Computed values

crystal	symmetry	case	functional	remark	result
SrCa2Pd2	P4/mbm	V_Ca^0 defect, 30-atom cell	HSE06	-	density of states N(E) averaged over approximately EF ± 0.4 eV 0.405 states/eV per atom
In6GaSn2	C2/m	neutral Ga-on-Sn antisite, 27-atom cell	HSE06	-	density of states N(E) averaged over approximately EF ± 0.4 eV 0.411 states/eV per atom
Pd2AgZn	P4/mmm	neutral Ag-on-Pd antisite, 32-atom cell	PBEsol	-	density of states N(E) averaged over approximately EF ± 0.4 eV 0.251 states/eV per atom
Pt5Pd3	R-3m	Cu_Pd defect, 1 in 12	PBEsol	-	density of states N(E) averaged over approximately EF ± 0.4 eV 1.515 states/eV per atom
Ta2CrC3	P-3m1	-	OFR2	-	density of states N(E) averaged over approximately EF ± 0.4 eV 0.357 states/eV per atom; electron spin polarization in an energy window around EF 15.10 %; largest local spin magnetic moment μ_spin 2.295 μ_B
WC-type zirconium monotelluride	-	Ca_Zr defect, 5.56% Ca	r2SCAN+SOC	-	density of states N(E) averaged over approximately EF ± 0.4 eV 0.386 states/eV per atom
Au5Ag3In6Sn2	Pmm2	neutral Sn vacancy (next to 1 Ag and 6 Au), 32-atom cell	LDA	doubtful	density of states N(E) averaged over approximately EF ± 0.4 eV 0.358 states/eV per atom
Zr4FeCo	I422	V_Fe^0 defect, 24-atom cell	r2SCAN+rVV10	-	density of states N(E) averaged over approximately EF ± 0.4 eV 1.062 states/eV per atom
SnPtTa4Te12	P-1	-	r2SCAN+D3(BJ)	-	density of states N(E) averaged over approximately EF ± 0.4 eV 0.510 states/eV per atom; enthalpy of mixing ΔH_mix from the C2/m end members PtTa2Te6 and SnTa2Te6 8.287 meV per atom
Au2Ag7Ga2	C2/m	-	PBEsol	-	density of states N(E) averaged over approximately EF ± 0.4 eV 0.269 states/eV per atom
CaMgAg4	F-43m	Au_Mg defect, 1 in 4	MS-B86bl	-	density of states N(E) averaged over approximately EF ± 0.4 eV 0.450 states/eV per atom
HfVZrCrN4	Pmm2	-	HSE06	-	density of states N(E) averaged over approximately EF ± 0.4 eV 0.127 states/eV per atom; electron spin polarization in an energy window around EF -38.82 %; modulus of rigidity (Hill average) 172.4 GPa; isotropic Young's modulus in the Voigt–Reuss–Hill (VRH) scheme 416.8 GPa; largest normal-mode wavenumber at the simulation cell's Brillouin-zone center 607.6 cm-1; largest local spin magnetic moment μ_spin 2.602 μ_B